Relaxed structures from a DFT study of a Si vacancy near the interface of nitrided SiO2 on the polar faces of 4H-SiC

They can include metastable forms and reference structures, such as a clean host or a free molecule. Learned potentials proposed many of the starting structures, and made any amorphous part.

A periodic cell (C83H3N13O62Si121, net moment 4 μB), relaxed in r2SCAN:
282
Lattice="11.0972 0 0 -0.4268 11.089 0 -0.4669 -0.38 26.8402" pbc="T T T"
C 7.983 0.704 0.539
C 2.026 2.061 0.707
C 6.34 6.514 0.749
C 3.286 7.286 0.686
C 0.209 7.949 0.686
C 10.13 2.944 0.789
N 5.005 1.377 0.923
C 1.218 5.056 0.855
N 8.377 8.788 0.885
N 5.399 9.564 0.855
N 2.448 10.249 0.934
N 10.541 10.968 0.896
N 7.095 3.607 0.971
N 4.194 4.284 0.97
N 9.251 5.824 1
Si 7.097 10.007 1.244
Si 9.728 1.141 1.298
Si 5.025 7.851 1.276
Si 1.996 8.548 1.322
Si 10.044 9.29 1.295
Si 1.577 0.327 1.351
Si 6.68 1.902 1.351
Si 3.757 2.588 1.36
Si 0.764 3.333 1.421
Si 8.777 4.137 1.429
Si 5.842 4.776 1.435
Si 2.945 5.514 1.423
Si 8.047 7.075 1.395
Si 4.136 10.756 1.358
Si -0.155 6.247 1.457
C 1.577 0.385 3.234
C 9.684 1.144 3.195
C 6.71 1.856 3.244
C 4.992 7.771 3.195
C 1.994 8.491 3.212
C 10.122 9.244 3.233
C 7.117 10.027 3.165
C 4.137 10.732 3.247
C 3.713 2.591 3.258
C 0.746 3.334 3.29
C 8.831 4.092 3.298
C 5.855 4.827 3.301
C 2.883 5.562 3.292
C -0.114 6.285 3.304
C 7.973 7.058 3.265
Si 8.821 10.502 3.823
Si 6.272 0.138 3.876
Si 3.283 0.869 3.889
Si 0.298 1.603 3.877
Si 8.408 2.355 3.888
Si 5.426 3.089 3.898
Si 2.454 3.827 3.911
Si 10.549 4.564 3.921
Si 7.556 5.332 3.92
Si 4.583 6.061 3.903
Si 1.59 6.786 3.902
Si 9.688 7.532 3.893
Si 6.698 8.298 3.852
Si 3.707 9.003 3.86
Si 0.732 9.742 3.857
C 9.639 7.336 5.725
C 0.934 9.789 5.696
C 8.671 10.633 5.667
C 6.26 0.138 5.781
C 3.293 0.882 5.788
C 0.301 1.606 5.774
C 8.41 2.364 5.785
C 5.433 3.091 5.79
C 2.45 3.832 5.798
C 10.556 4.557 5.804
C 7.547 5.32 5.804
C 4.58 6.058 5.794
C 1.592 6.783 5.797
C 6.691 8.279 5.767
C 3.721 8.995 5.774
Si 1.576 0.382 6.409
Si 9.699 1.121 6.403
Si 6.708 1.857 6.415
Si 3.73 2.602 6.414
Si 0.741 3.33 6.41
Si 8.835 4.092 6.409
Si 5.848 4.819 6.424
Si 2.879 5.557 6.417
Si -0.11 6.295 6.424
Si 7.962 7.053 6.431
Si 4.996 7.776 6.419
Si 2.015 8.492 6.434
Si 7.111 9.987 6.414
Si 4.13 10.725 6.413
C 1.585 0.366 8.287
C 9.692 1.105 8.28
C 6.708 1.859 8.309
C 3.735 2.601 8.295
C 0.739 3.333 8.294
C 8.83 4.091 8.284
C 5.848 4.818 8.315
C 2.88 5.558 8.3
C -0.127 6.303 8.298
C 7.977 7.042 8.321
C 4.994 7.773 8.315
C 2.01 8.505 8.33
C 7.123 9.991 8.306
C 4.136 10.724 8.314
C 10.121 9.255 8.556
Si 7.988 0.626 8.938
Si 4.998 1.363 8.943
Si 2.038 2.079 8.897
Si 10.095 2.84 8.874
Si 7.133 3.59 8.94
Si 1.168 5.089 8.9
Si 9.27 5.806 8.94
Si -0.111 -0.087 8.95
Si 4.146 4.323 8.954
Si 6.27 6.542 8.953
Si 3.292 7.274 8.965
Si 0.31 8.003 8.972
Si 8.391 8.764 8.954
Si 5.416 9.493 8.952
Si 2.428 10.232 8.961
C 10.087 2.837 10.725
C 7.99 0.631 10.839
C 4.994 1.364 10.841
C 2.048 2.067 10.759
C 7.14 3.596 10.837
C 1.168 5.102 10.763
C 9.273 5.802 10.845
C 6.275 6.542 10.85
C -0.105 -0.086 10.867
C 4.149 4.326 10.865
C 3.283 7.268 10.874
C 0.29 8.007 10.89
C 8.404 8.775 10.859
C 5.412 9.483 10.855
C 2.423 10.227 10.876
Si 0.734 3.331 11.166
Si 8.866 4.064 11.449
Si 1.594 0.396 11.52
Si 9.709 1.147 11.453
Si 6.701 1.871 11.451
Si 3.707 2.598 11.473
Si 5.866 4.819 11.489
Si 2.847 5.538 11.502
Si -0.118 6.27 11.507
Si 7.988 7.044 11.454
Si 4.988 7.75 11.505
Si 1.991 8.493 11.506
Si 10.12 9.28 11.484
Si 7.116 10 11.471
Si 4.14 10.725 11.474
C 0.735 3.326 12.892
C 6.685 1.883 13.322
C 7.999 7.056 13.319
C 9.725 1.172 13.352
C 3.69 2.61 13.384
C 8.902 4.05 13.371
C 5.905 4.831 13.405
C 2.827 5.502 13.441
C 4.97 7.723 13.429
C 1.972 8.485 13.391
C 10.114 9.312 13.4
C 7.11 10.01 13.358
C 4.138 10.712 13.366
C 1.595 0.416 13.511
C -0.127 6.249 13.462
Si 0.359 1.837 13.917
Si 8.406 2.359 13.941
Si 2.215 3.734 13.906
Si -0.373 4.381 13.92
Si 7.663 5.329 13.941
Si 3.687 8.984 13.947
Si 6.256 0.16 13.962
Si 3.336 0.888 14.024
Si 5.424 3.127 14.003
Si 9.678 7.583 13.973
Si 6.7 8.263 13.988
Si 8.806 10.553 13.961
Si 4.554 5.963 14.068
Si 1.57 6.732 14.099
Si 0.719 9.743 14.087
C 0.737 3.299 15.213
H 6.711 8.257 15.47
O 3.64 0.97 15.65
O 8.388 2.194 15.582
O 7.953 5.451 15.557
O 3.492 8.945 15.572
O 8.556 10.74 15.598
N 6.302 0.41 15.707
O 4.555 5.684 15.71
N 9.506 7.778 15.685
N 5.378 3.105 15.765
N 0.739 9.431 15.837
N 1.637 6.798 15.878
Si 7.925 0.755 16.21
Si 5.06 1.467 16.31
H 0.723 3.273 16.303
Si 2.138 8.441 16.311
Si 8.988 6.322 16.448
Si 5.013 4.498 16.744
O 10.36 5.447 16.716
Si -0.621 8.779 16.715
Si 0.614 6.259 17.192
O 6.125 5.172 17.727
O 0.032 7.687 17.741
O 7.919 0.87 17.789
O 3.913 3.935 17.839
O 8.225 6.775 17.77
O 2.596 8.424 17.839
O 9.756 9.692 17.841
O 4.909 1.521 17.927
Si 6.874 6.351 18.536
O 1.164 5.658 18.617
O 5.953 7.677 18.698
O 0.282 0.652 18.834
Si 3.996 2.595 18.764
O 2.515 1.993 18.98
Si 10.009 10.474 19.228
Si 7.621 0.387 19.292
O 6.028 10.342 19.337
Si 2.47 8.857 19.375
O 2.076 10.425 19.386
Si 1.722 0.743 19.58
O 9.004 -0.237 19.806
Si 5.536 8.837 19.752
O 7.432 5.812 19.947
Si 0.682 6.378 20.032
O 3.948 8.778 20.013
O 7.408 1.738 20.149
O 10.141 6.219 20.119
O 1.432 7.838 20.106
O 4.63 2.82 20.224
O -0.377 9.806 20.564
Si 8.805 5.524 20.758
O 8.926 3.896 20.872
O 1.411 0.865 21.18
O 6.232 8.443 21.15
Si 7.919 2.712 21.351
O 1.189 5.647 21.392
Si 5.127 2.619 21.745
Si 0.206 10.669 21.833
O 6.548 3.384 21.919
O 5.431 1.072 22.149
O 8.576 6.146 22.223
O 7.585 10.431 22.163
O 8.657 1.838 22.503
Si 6.602 9.206 22.509
O 3.979 3.12 22.75
O 10.521 0.033 22.779
O 1.262 9.9 22.795
Si 8.967 0.327 23.004
Si 1.292 5.783 22.995
O 5.301 9.808 23.25
O 2.35 6.921 23.434
Si 5.274 0.238 23.529
Si 7.728 6.614 23.493
O 7.337 8.169 23.461
O 1.825 4.374 23.551
O 6.395 5.708 23.658
O -0.099 6.136 23.73
O 3.713 0.226 23.866
Si 3.181 3.662 24.035
Si 2.033 10.356 24.154
O 8.617 0.011 24.571
O 4.59 7.32 24.686
O 6.135 0.872 24.769
O 4.197 4.681 24.774
Si 5.294 5.862 24.821
O 8.631 6.533 24.811
Si 2.992 7.523 24.782
O 2.57 9.057 24.928
O 1.5 0.13 25.119
O 2.648 2.532 25.063
Si 10.124 6.054 25.09
O -0.057 2.159 25.199
O 8.266 2.371 25.341
Si 7.595 0.87 25.508
O 9.984 4.47 25.451
Si 1.421 1.653 25.673
Si 9.732 2.914 25.812
O 2.529 6.695 26.108
O -0.293 7.153 26.114
O 6.127 5.859 26.199
H 0.8 4.679 26.605

A periodic cell (C83H3N13O62Si121, charge +1, net moment 1 μB), relaxed in r2SCAN:
282
Lattice="11.0972 0 0 -0.4268 11.089 0 -0.4669 -0.38 26.8402" pbc="T T T"
C 7.971 0.722 0.543
C 2.009 2.07 0.734
C 3.267 7.308 0.716
C 0.189 7.971 0.726
C 10.114 2.959 0.805
C 6.334 6.534 0.776
N 4.987 1.393 0.929
C 1.196 5.081 0.893
N 8.359 8.81 0.912
N 5.393 9.586 0.88
N 10.523 10.989 0.921
N 7.081 3.628 0.977
N 4.179 4.3 0.992
N 9.238 5.848 1.031
N 2.43 10.263 0.963
Si 7.087 10.034 1.24
Si 9.708 1.158 1.297
Si 6.662 1.924 1.342
Si 5.014 7.869 1.286
Si 10.02 9.319 1.322
Si 1.56 0.334 1.383
Si 3.74 2.603 1.37
Si 0.749 3.348 1.435
Si 8.762 4.157 1.433
Si 5.829 4.795 1.446
Si 2.931 5.531 1.441
Si 8.044 7.097 1.433
Si 1.973 8.57 1.362
Si 4.119 10.777 1.365
Si -0.176 6.274 1.5
C 9.659 1.173 3.22
C 6.689 1.879 3.237
C 4.982 7.792 3.209
C 7.096 10.057 3.198
C 1.55 0.372 3.288
C 3.696 2.599 3.27
C 0.729 3.349 3.305
C 8.818 4.115 3.303
C 5.851 4.848 3.314
C 2.873 5.576 3.31
C 7.989 7.09 3.321
C 1.959 8.518 3.268
C 10.078 9.29 3.274
C 4.118 10.748 3.254
C -0.139 6.322 3.358
Si 8.784 10.55 3.813
Si 6.241 0.172 3.87
Si 3.262 0.875 3.901
Si 0.285 1.618 3.887
Si 8.376 2.391 3.88
Si 5.409 3.109 3.901
Si 2.442 3.838 3.92
Si 10.534 4.582 3.933
Si 7.554 5.356 3.932
Si 4.577 6.078 3.912
Si 1.585 6.795 3.93
Si 6.689 8.317 3.864
Si 3.691 9.021 3.873
Si 0.667 9.734 3.95
Si 9.696 7.599 3.982
C 6.252 0.172 5.769
C 3.246 0.847 5.794
C 0.257 1.569 5.775
C 8.379 2.372 5.77
C 5.416 3.111 5.791
C 2.435 3.824 5.801
C 10.544 4.577 5.809
C 7.585 5.372 5.81
C 4.592 6.078 5.798
C 1.604 6.777 5.815
C 6.729 8.328 5.77
C 3.703 9.009 5.779
C 9.788 7.701 5.906
C 0.574 9.632 5.891
Si 1.526 0.317 6.424
Si 9.635 1.137 6.37
Si 6.681 1.887 6.421
Si 3.708 2.59 6.417
Si 0.723 3.328 6.413
Si 8.835 4.106 6.414
Si 5.864 4.846 6.427
Si 2.888 5.553 6.425
Si -0.101 6.308 6.438
Si 8.032 7.108 6.445
Si 4.999 7.798 6.425
Si 7.076 10.046 6.399
Si 4.117 10.727 6.421
Si 2.006 8.487 6.452
C 10.425 8.964 6.595
C 10.188 9.193 8.132
C 9.685 1.059 8.234
C 1.597 0.349 8.284
C 6.71 1.859 8.303
C 3.739 2.591 8.29
C 0.745 3.314 8.284
C 8.837 4.074 8.277
C 5.862 4.817 8.31
C 2.895 5.546 8.299
C -0.11 6.281 8.301
C 7.998 7.033 8.315
C 5.014 7.771 8.307
C 2.034 8.489 8.335
C 7.166 9.998 8.267
C 4.153 10.719 8.309
Si 7.99 0.626 8.932
Si 5.004 1.359 8.944
Si 2.044 2.062 8.892
Si 10.106 2.82 8.851
Si 7.14 3.587 8.941
Si 1.183 5.072 8.9
Si 9.289 5.789 8.94
Si 6.29 6.539 8.948
Si 8.466 8.757 8.882
Si 5.434 9.484 8.938
Si -0.527 10.93 8.877
Si 4.159 4.314 8.954
Si 3.311 7.261 8.967
Si 0.328 7.987 8.954
Si 2.445 10.217 8.963
C 2.058 2.05 10.747
C 10.101 2.809 10.7
C -0.099 -0.132 10.795
C 8 0.622 10.817
C 5.006 1.354 10.832
C 7.152 3.585 10.828
C 1.184 5.086 10.755
C 9.291 5.782 10.832
C 6.294 6.534 10.837
C 8.45 8.772 10.788
C 5.439 9.473 10.833
C 4.164 4.313 10.857
C 3.301 7.254 10.867
C 0.3 7.999 10.857
C 2.443 10.212 10.864
Si 0.747 3.314 11.154
Si 9.726 1.117 11.422
Si 6.713 1.861 11.444
Si 8.881 4.045 11.438
Si 8.013 7.038 11.425
Si 7.146 9.985 11.441
Si 1.601 0.373 11.492
Si 3.718 2.586 11.469
Si 5.881 4.81 11.484
Si 2.863 5.524 11.5
Si -0.102 6.257 11.496
Si 5.007 7.739 11.497
Si 2.005 8.478 11.494
Si 10.14 9.261 11.47
Si 4.159 10.713 11.464
C 0.745 3.313 12.877
C 9.743 1.152 13.319
C 6.7 1.87 13.308
C 8.018 7.051 13.289
C 7.131 9.995 13.328
C 3.704 2.597 13.373
C 8.918 4.035 13.352
C 5.921 4.82 13.393
C 2.841 5.489 13.434
C -0.111 6.238 13.446
C 4.987 7.712 13.414
C 1.985 8.47 13.374
C 10.13 9.299 13.376
C 4.155 10.697 13.351
C 1.605 0.4 13.483
Si 6.274 0.146 13.948
Si 0.373 1.821 13.898
Si 8.425 2.342 13.921
Si 2.226 3.72 13.895
Si -0.36 4.367 13.908
Si 7.681 5.321 13.921
Si 3.7 8.97 13.935
Si 8.822 10.538 13.941
Si 3.35 0.873 14.007
Si 5.439 3.116 13.996
Si 9.694 7.572 13.96
Si 6.719 8.252 13.968
Si 4.57 5.951 14.061
Si 1.583 6.718 14.095
Si 0.734 9.729 14.072
C 0.747 3.28 15.198
H 6.734 8.25 15.449
O 7.971 5.45 15.533
O 3.656 0.954 15.631
O 8.414 2.176 15.558
O 3.502 8.932 15.557
O 8.57 10.726 15.575
N 6.319 0.399 15.69
O 4.572 5.673 15.699
N 9.518 7.774 15.669
N 5.393 3.094 15.755
N 0.75 9.422 15.818
N 1.647 6.787 15.871
Si 7.942 0.743 16.196
Si 5.073 1.454 16.301
H 0.733 3.254 16.287
Si 2.148 8.431 16.302
Si 9.001 6.317 16.437
Si 5.03 4.489 16.74
O 10.373 5.441 16.703
Si -0.611 8.777 16.704
Si 0.623 6.253 17.193
O 6.141 5.168 17.718
O 0.04 7.684 17.727
O 7.934 0.865 17.774
O 3.928 3.927 17.83
O 8.235 6.77 17.755
O 2.603 8.419 17.828
O 9.771 9.693 17.829
O 4.917 1.514 17.916
Si 6.884 6.353 18.529
O 1.163 5.657 18.624
O 5.962 7.679 18.686
O 0.278 0.655 18.835
Si 4 2.587 18.756
O 2.517 1.987 18.957
Si 10.012 10.47 19.224
Si 7.625 0.383 19.278
O 6.026 10.345 19.317
Si 2.474 8.856 19.365
O 2.075 10.422 19.369
Si 1.724 0.741 19.569
Si 5.539 8.841 19.737
O 9 -0.256 19.795
O 7.439 5.828 19.946
Si 0.684 6.383 20.04
O 3.952 8.778 20
O 7.414 1.733 20.139
O 10.143 6.226 20.128
O 1.435 7.841 20.1
O 4.613 2.812 20.227
O -0.375 9.809 20.565
Si 8.806 5.526 20.759
O 8.926 3.897 20.859
O 6.234 8.457 21.14
O 1.427 0.863 21.173
Si 7.916 2.716 21.337
O 1.186 5.669 21.415
Si 5.122 2.628 21.746
Si 0.21 10.678 21.83
O 6.545 3.392 21.901
O 5.425 1.082 22.154
O 8.573 6.125 22.236
O 7.587 10.441 22.166
O 8.647 1.85 22.503
Si 6.601 9.215 22.5
O 10.525 0.056 22.772
O 3.993 3.138 22.775
O 1.254 9.91 22.81
Si 8.97 0.341 22.997
Si 1.299 5.798 23.016
O 5.302 9.814 23.251
O 7.335 8.173 23.45
Si 5.269 0.243 23.527
Si 7.725 6.62 23.496
O 2.366 6.929 23.461
O 1.832 4.387 23.571
O 6.387 5.723 23.686
O -0.082 6.159 23.771
O 3.711 0.235 23.88
Si 3.188 3.677 24.056
Si 2.027 10.368 24.164
O 8.626 0.033 24.573
O 6.13 0.877 24.774
O 4.197 4.695 24.815
O 8.628 6.554 24.819
O 4.586 7.333 24.765
Si 2.985 7.54 24.813
Si 5.297 5.875 24.857
O 2.563 9.074 24.951
O 1.498 0.143 25.138
O 2.646 2.549 25.092
Si 10.117 6.079 25.113
O -0.061 2.179 25.221
O 8.258 2.391 25.354
Si 7.593 0.886 25.495
O 9.975 4.495 25.486
Si 1.417 1.665 25.686
Si 9.724 2.933 25.82
O 2.489 6.727 26.144
O 6.146 5.87 26.234
O -0.323 7.179 26.159
H 0.765 4.717 26.643

A periodic cell (C83H3N13O62Si121, net moment 2 μB), relaxed in r2SCAN:
282
Lattice="11.0972 0 0 -0.4268 11.089 0 -0.4669 -0.38 26.8402" pbc="T T T"
C 7.973 0.72 0.531
C 2.013 2.065 0.732
C 3.279 7.302 0.722
C 0.201 7.961 0.698
C 10.12 2.963 0.789
C 6.338 6.533 0.781
N 4.99 1.388 0.924
C 1.204 5.073 0.893
N 8.364 8.803 0.892
N 5.388 9.579 0.862
N 10.531 10.986 0.897
N 7.085 3.626 0.971
N 4.185 4.295 0.99
N 9.244 5.845 1.022
N 2.433 10.257 0.957
Si 7.089 10.026 1.24
Si 9.716 1.158 1.286
Si 6.667 1.919 1.344
Si 5.022 7.869 1.3
Si 10.035 9.306 1.294
Si 1.559 0.326 1.383
Si 3.745 2.597 1.374
Si 0.75 3.341 1.439
Si 8.768 4.155 1.432
Si 5.836 4.792 1.449
Si 2.937 5.525 1.446
Si 8.051 7.099 1.433
Si 1.98 8.563 1.36
Si 4.123 10.769 1.365
Si -0.17 6.271 1.494
C 9.666 1.178 3.177
C 6.693 1.875 3.234
C 4.998 7.793 3.219
C 10.111 9.261 3.207
C 7.102 10.056 3.166
C 1.551 0.365 3.284
C 3.699 2.594 3.27
C 0.731 3.336 3.309
C 8.821 4.109 3.3
C 5.856 4.846 3.314
C 2.882 5.569 3.313
C 7.997 7.091 3.319
C 1.975 8.509 3.265
C 4.125 10.745 3.253
C -0.13 6.312 3.352
Si 8.822 10.531 3.774
Si 6.257 0.164 3.873
Si 3.262 0.868 3.902
Si 0.267 1.599 3.894
Si 8.386 2.375 3.878
Si 5.413 3.105 3.902
Si 2.441 3.829 3.922
Si 10.536 4.573 3.931
Si 7.561 5.357 3.932
Si 4.587 6.08 3.916
Si 1.592 6.789 3.928
Si 6.712 8.338 3.876
Si 3.702 9.019 3.876
Si 0.671 9.721 3.933
Si 9.71 7.6 3.966
C 6.247 0.176 5.772
C 3.237 0.843 5.795
C 0.201 1.527 5.782
C 8.373 2.362 5.769
C 5.407 3.117 5.793
C 2.422 3.814 5.804
C 10.541 4.569 5.807
C 7.588 5.376 5.812
C 4.601 6.091 5.802
C 1.606 6.772 5.813
C 6.767 8.383 5.783
C 3.709 9.011 5.781
C 9.796 7.697 5.896
C 0.579 9.622 5.881
Si 1.506 0.313 6.415
Si 9.528 1.006 6.391
Si 6.676 1.887 6.412
Si 3.701 2.586 6.414
Si 0.695 3.295 6.409
Si 8.832 4.089 6.408
Si 5.866 4.851 6.424
Si 2.889 5.551 6.421
Si -0.102 6.301 6.43
Si 8.035 7.125 6.437
Si 5.029 7.824 6.423
Si 2.011 8.486 6.444
Si 7.181 10.152 6.439
Si 4.126 10.731 6.417
C 10.423 8.966 6.58
C 10.177 9.199 8.127
C 1.588 0.348 8.283
C 9.679 1.073 8.272
C 6.706 1.859 8.307
C 3.733 2.591 8.292
C 0.736 3.311 8.286
C 8.833 4.074 8.279
C 5.859 4.819 8.312
C 2.892 5.546 8.298
C -0.114 6.282 8.297
C 7.997 7.038 8.316
C 5.012 7.776 8.311
C 2.03 8.49 8.332
C 7.138 9.999 8.32
C 4.147 10.72 8.313
Si 5 1.359 8.942
Si 2.036 2.06 8.887
Si 10.097 2.812 8.857
Si 7.136 3.586 8.937
Si 4.156 4.313 8.948
Si 1.178 5.069 8.891
Si 9.282 5.789 8.932
Si 6.288 6.543 8.944
Si 0.318 7.992 8.944
Si 8.451 8.766 8.885
Si 5.432 9.489 8.949
Si -0.54 10.939 8.877
Si 7.986 0.625 8.953
Si 3.309 7.263 8.959
Si 2.44 10.219 8.956
C 2.052 2.052 10.748
C 10.095 2.817 10.711
C -0.106 -0.13 10.803
C 7.991 0.628 10.841
C 5 1.355 10.837
C 7.147 3.587 10.832
C 1.179 5.087 10.753
C 9.285 5.785 10.832
C 6.289 6.537 10.839
C 8.446 8.774 10.798
C 5.425 9.474 10.85
C 4.159 4.314 10.858
C 3.296 7.255 10.866
C 0.294 8.001 10.855
C 2.436 10.214 10.865
Si 0.74 3.317 11.154
Si 9.72 1.123 11.425
Si 6.706 1.865 11.448
Si 8.876 4.049 11.437
Si 8.009 7.041 11.424
Si 7.137 9.987 11.445
Si 1.595 0.375 11.488
Si 3.712 2.587 11.466
Si 5.877 4.813 11.481
Si 2.857 5.525 11.493
Si -0.107 6.26 11.488
Si 5 7.741 11.497
Si 1.999 8.48 11.488
Si 10.134 9.263 11.47
Si 4.151 10.715 11.466
C 0.744 3.316 12.879
C 9.74 1.155 13.328
C 6.693 1.874 13.316
C 8.013 7.052 13.293
C 7.125 9.995 13.336
C 3.699 2.6 13.376
C 8.912 4.038 13.357
C 5.915 4.823 13.396
C 2.836 5.491 13.434
C -0.116 6.24 13.445
C 4.981 7.713 13.419
C 1.98 8.473 13.374
C 10.126 9.3 13.381
C 4.148 10.701 13.357
C 1.601 0.403 13.488
Si 6.267 0.148 13.949
Si 0.369 1.825 13.9
Si 8.42 2.345 13.923
Si 2.223 3.724 13.896
Si -0.364 4.37 13.905
Si 7.675 5.323 13.922
Si 3.696 8.972 13.934
Si 8.817 10.541 13.943
Si 3.344 0.876 14.009
Si 5.433 3.119 13.995
Si 9.69 7.573 13.957
Si 6.713 8.253 13.971
Si 4.564 5.954 14.059
Si 1.578 6.721 14.089
Si 0.729 9.733 14.07
C 0.744 3.286 15.2
O 7.963 5.451 15.538
H 6.73 8.246 15.452
O 3.649 0.959 15.636
O 8.407 2.179 15.564
O 3.498 8.933 15.559
O 8.566 10.726 15.581
N 6.313 0.4 15.695
O 4.565 5.676 15.702
N 9.516 7.772 15.67
N 5.387 3.097 15.758
N 0.746 9.424 15.821
N 1.641 6.789 15.87
Si 7.937 0.744 16.195
Si 5.068 1.457 16.3
H 0.728 3.26 16.29
Si 2.143 8.432 16.299
Si 8.996 6.319 16.435
Si 5.024 4.491 16.738
O 10.366 5.441 16.71
Si -0.614 8.775 16.702
Si 0.619 6.254 17.188
O 6.135 5.167 17.721
O 0.037 7.684 17.73
O 7.932 0.864 17.774
O 3.923 3.93 17.833
O 8.231 6.772 17.755
O 2.599 8.419 17.827
O 9.768 9.691 17.831
O 4.914 1.516 17.918
Si 6.882 6.351 18.527
O 1.164 5.657 18.619
O 5.96 7.676 18.689
O 0.279 0.654 18.833
Si 3.999 2.589 18.756
O 2.515 1.988 18.962
Si 10.012 10.469 19.223
Si 7.625 0.383 19.278
O 6.028 10.342 19.32
Si 2.472 8.856 19.362
O 2.075 10.423 19.37
Si 1.723 0.741 19.57
Si 5.539 8.838 19.739
O 9.002 -0.252 19.796
O 7.441 5.822 19.942
Si 0.689 6.379 20.036
O 3.95 8.779 19.998
O 7.413 1.735 20.135
O 10.147 6.22 20.13
O 1.435 7.841 20.098
O 4.614 2.815 20.225
O -0.374 9.809 20.563
Si 8.807 5.524 20.759
O 8.926 3.895 20.861
O 6.231 8.451 21.141
O 1.423 0.863 21.173
Si 7.916 2.713 21.337
O 1.203 5.661 21.402
Si 5.123 2.624 21.745
Si 0.21 10.675 21.831
O 6.546 3.389 21.9
O 5.429 1.077 22.144
O 8.57 6.131 22.23
O 7.59 10.431 22.16
O 8.649 1.841 22.495
Si 6.6 9.21 22.502
O 10.522 0.049 22.771
O 3.993 3.129 22.771
O 1.257 9.907 22.805
Si 8.967 0.333 22.999
Si 1.303 5.792 23.007
O 5.302 9.815 23.246
Si 5.272 0.245 23.524
Si 7.731 6.616 23.502
O 2.356 6.931 23.459
O 7.329 8.166 23.451
O 1.841 4.384 23.563
O 6.403 5.707 23.69
O -0.091 6.143 23.737
O 3.712 0.236 23.863
Si 3.191 3.67 24.058
Si 2.032 10.366 24.162
O 8.617 0.022 24.567
O 4.593 7.325 24.714
O 6.134 0.883 24.761
O 4.206 4.686 24.806
O 8.644 6.561 24.814
Si 2.995 7.535 24.808
Si 5.303 5.871 24.853
O 2.577 9.072 24.939
O 1.503 0.141 25.13
O 2.648 2.542 25.086
Si 10.132 6.069 25.098
O -0.054 2.172 25.211
O 8.267 2.383 25.337
Si 7.593 0.883 25.5
O 9.981 4.486 25.457
Si 1.419 1.66 25.691
Si 9.731 2.929 25.814
O 2.527 6.72 26.141
O -0.277 7.152 26.13
O 6.14 5.886 26.231
H 0.774 4.706 26.642
